{"compound": "triclinic Y3RhSi3", "space_group": "P-1", "system": "V_Si^{0} (next to 3 Rh, 1 Si and 5 Y), 28-atom simulation cell, with respect to the elemental phases", "method": "BEEF-vdW", "remark": "doubtful: it includes the strain energy of another functional's geometry", "formation energy [eV]": 2.5}
{"compound": "triclinic InAl5P2Sb4", "space_group": "P1", "system": "P_Al^{0} (site 5 of 5), 36-atom simulation cell, with respect to the elemental phases", "method": "r²SCAN+D3(BJ)-ATM", "remark": "doubtful: it includes the strain energy of another functional's geometry", "formation energy [eV]": 2.2}
{"compound": "monoclinic HfZrSn2S8", "space_group": "P2/m", "system": "V_Sn^{0} (site 2 of 2), 24-atom simulation cell, with respect to the elemental phases", "method": "vdW-DF-C09", "remark": "doubtful: it includes the strain energy of another functional's geometry", "formation energy [eV]": 4.5}
{"compound": "rhombohedral Ga2Al2N3P", "space_group": "R3m", "system": "N_P^{0}, 32-atom simulation cell, with respect to the elemental phases", "method": "PBEsol", "formation energy [eV]": -1.4}
{"compound": "InGa4Al3N8", "space_group": "Cm", "system": "neutral N vacancy (site 2 of 8), 32-atom cell, from the pure elements", "method": "PBEsol", "formation energy [eV]": 5.1}
{"compound": "monoclinic Hf2S3Se", "space_group": "Pm", "system": "Hf_i^{0}, 24-atom simulation cell, with respect to the elemental phases", "method": "LDA", "remark": "doubtful: it includes the strain energy of another functional's geometry", "formation energy [eV]": -1.6}
{"compound": "orthorhombic WTiMo2S8", "space_group": "Pmm2", "system": "V_S^{0} (next to 2 Mo and 1 W), 24-atom simulation cell, with respect to the elemental phases", "method": "HSE06+D3(BJ)", "remark": "doubtful: it includes the strain energy of another functional's geometry", "formation energy [eV]": 4.1}
{"compound": "monoclinic Sr3YPd8", "space_group": "Cm", "system": "V_Pd^{0} (site 1 of 4), 36-atom simulation cell, with respect to the elemental phases", "method": "HSE06", "remark": "doubtful: it includes the strain energy of another functional's geometry", "formation energy [eV]": 2.0}
{"compound": "Ti4MnCu", "space_group": "P4/mmm", "system": "neutral Ti-on-Cu antisite, 24-atom cell, from the pure elements", "method": "PBEsol", "formation energy [eV]": 0.9}
{"compound": "K5AuO2Te", "space_group": "P4/mmm", "system": "neutral Te-on-Au antisite, 36-atom cell, from the pure elements", "method": "r2SCAN", "formation energy [eV]": 0.0}
{"compound": "Zn8SeTe7", "space_group": "P3m1", "system": "neutral Zn vacancy (site 3 of 8), 48-atom cell, from the pure elements", "method": "PET-OMat-S (machine-learned potential)", "formation energy [eV]": 2.2}
{"compound": "Fe3Pt", "space_group": "Pm-3n", "system": "neutral Fe vacancy, 32-atom cell, Fe-rich", "method": "SevenNet-l3i5 (machine-learned potential)", "formation energy [eV]": 1.7}
{"compound": "CaYSc2Se4", "space_group": "P2/m", "system": "neutral Se vacancy (next to 1 Ca, 3 Sc and 2 Y), 32-atom cell, from the pure elements", "method": "r²SCAN+SOC", "remark": "doubtful: it includes the strain energy of another functional's geometry", "formation energy [eV]": 4.3}
{"compound": "Ba2ZnSe3", "space_group": "Pnma", "system": "neutral Se interstitial, 48-atom cell, from the pure elements", "method": "HSE06", "formation energy [eV]": 1.4}
{"compound": "tetragonal AgAl7", "space_group": "P4/mmm", "system": "V_Ag^{0}, 32-atom simulation cell, Al-rich chemical potentials", "method": "r²SCAN+D3(BJ)+SOC", "formation energy [eV]": 0.9}
{"compound": "orthorhombic K2As3", "space_group": "Fmmm", "system": "V_K^{0} (8-fold site), 30-atom simulation cell, K-rich chemical potentials", "method": "PBEsol", "formation energy [eV]": 1.8}
{"compound": "trigonal Co7Ni2", "space_group": "P-31m", "system": "V_Ni^{0}, 27-atom simulation cell, Ni-rich chemical potentials", "method": "mBEEF", "remark": "doubtful: it includes the strain energy of another functional's geometry", "formation energy [eV]": 1.4}
{"compound": "hexagonal ScNi6P4", "space_group": "P-6m2", "system": "C_i^{0}, 33-atom simulation cell, with respect to the elemental phases", "method": "LDA", "remark": "doubtful: it includes the strain energy of another functional's geometry", "formation energy [eV]": 2.2}
{"compound": "YSc2InN", "space_group": "P4/mmm", "system": "neutral H interstitial, 30-atom cell, from the pure elements", "method": "r2SCAN", "formation energy [eV]": 0.1}
{"compound": "tetragonal ScAl4N5", "space_group": "I-4m2", "system": "Al_i^{0}, 50-atom simulation cell, with respect to the elemental phases", "method": "HSE06", "formation energy [eV]": 5.4}
{"compound": "tetragonal IrCu2Al3", "space_group": "P4/mmm", "system": "Al_Cu^{0}, 24-atom simulation cell, with respect to the elemental phases", "method": "HSE06", "remark": "doubtful: it includes the strain energy of another functional's geometry", "formation energy [eV]": 1.4}
{"compound": "CsSrF3", "space_group": "P4/mbm", "system": "neutral Sr vacancy, 30-atom cell, from the pure elements", "method": "PBEsol", "formation energy [eV]": 13.2}
{"compound": "tetragonal RhNiZn2", "space_group": "P4/mmm", "system": "V_Zn^{0}, 32-atom simulation cell, with respect to the elemental phases", "method": "MACE-MPA-0 (machine-learned potential)", "formation energy [eV]": 2.3}
{"compound": "tetragonal CoAgCu4", "space_group": "P4mm", "system": "V_Co^{0}, 54-atom simulation cell, with respect to the elemental phases", "method": "PBEsol", "formation energy [eV]": 1.0}
{"compound": "rhombohedral Ca2Pd3Au", "space_group": "R-3m", "system": "Ca_Au^{0}, 24-atom simulation cell, with respect to the elemental phases", "method": "HSE06", "remark": "doubtful: it includes the strain energy of another functional's geometry", "formation energy [eV]": 1.4}
{"compound": "tetragonal Rb2NbBr4I2", "space_group": "I4/mmm", "system": "V_Rb^{0}, 36-atom simulation cell, with respect to the elemental phases", "method": "rev-vdW-DF2", "remark": "doubtful: it includes the strain energy of another functional's geometry", "formation energy [eV]": 3.0}
{"compound": "rhombohedral NaAlPb2O6", "space_group": "R3", "system": "V_Pb^{0} (site 1 of 2), 40-atom simulation cell, with respect to the elemental phases", "method": "PBEsol", "formation energy [eV]": 8.1}
{"compound": "orthorhombic Ti5Ge2Si", "space_group": "Fmmm", "system": "Si_Ti^{0} (11-fold site), 32-atom simulation cell, with respect to the elemental phases", "method": "HSE06", "remark": "doubtful: it includes the strain energy of another functional's geometry", "formation energy [eV]": 1.3}
{"compound": "monoclinic In2PAs", "space_group": "Cm", "system": "V_P^{0} (site 2 of 4), 32-atom simulation cell, with respect to the elemental phases", "method": "PBEsol+D3", "remark": "doubtful: it includes the strain energy of another functional's geometry", "formation energy [eV]": 2.3}
{"compound": "tetragonal CaCoGa6", "space_group": "P4/mmm", "system": "V_Ca^{0}, 32-atom simulation cell, with respect to the elemental phases", "method": "SevenNet-l3i5 (machine-learned potential)", "formation energy [eV]": 2.0}
{"compound": "rhombohedral Al4PSb3", "space_group": "R3m", "system": "V_Al^{0} (site 1 of 4), 32-atom simulation cell, with respect to the elemental phases", "method": "LDA", "remark": "doubtful", "formation energy [eV]": 2.3}
{"compound": "tetragonal CdZn2Se3", "space_group": "I-4m2", "system": "V_Cd^{0}, 30-atom simulation cell, with respect to the elemental phases", "method": "PBEsol", "formation energy [eV]": 3.0}